* Hf2InC MAX phase, -1% strain applied along the [1-100] axis: r2SCAN meta-GGA average Poisson strain 0.203 %
* NiRuF6 (P312, no. 149), -1% strain applied along the [1-100] axis: r2SCAN meta-GGA average Poisson strain 0.608 %
* 6R-TaSe2, -0.5% strain applied along the [11-20] axis: r²SCAN+D3(BJ) average Poisson strain 0.100 %
* Sr6AgIn (I4/mmm, no. 139), +1.5% strain applied along the [110] axis: r2SCAN meta-GGA average Poisson strain -0.440 %
* 3R-NbS2 (R3m), +3% uniaxial strain along [11-20]: r²SCAN+D3(BJ) average Poisson strain -0.713 %
* Ti6ZnSn (P4/mmm, no. 123), -1% strain applied along the [001] axis: r2SCAN meta-GGA average Poisson strain 0.389 %
* Sm2CrMoO8 (I-4m2, no. 119), +1.5% strain applied along the [001] axis: DFT (PBEsol) average Poisson strain -0.417 %
* FeGe2 (I4/mcm, no. 140), -0.75% strain applied along the [001] axis: r2SCAN meta-GGA average Poisson strain 0.127 %
* M-Nb2O5, -1% strain applied along the [110] axis: HSE06 hybrid DFT average Poisson strain 0.202 %
* Y2Pt3PdAl2 (P3m1), -1% uniaxial strain along [0001]: r2SCAN meta-GGA average Poisson strain 0.290 %
* Co2FeNiS6 (R3, no. 146), +0.75% strain applied along the [0001] axis: DFT (PBEsol) average Poisson strain -0.236 %
* tetragonal YC2 (I4/mmm, no. 139), +2% strain applied along the [110] axis: r2SCAN meta-GGA average Poisson strain -0.259 %